Computed values

Task: estimate the rev-vdW-DF2 result for aniline adsorbed on bare IrO2(110) (coverage 0.83 per nm², intact) (remark: the thin slab distorts).
Answer: shortest N-Ir bond length between adsorbate and surface 2.13 Å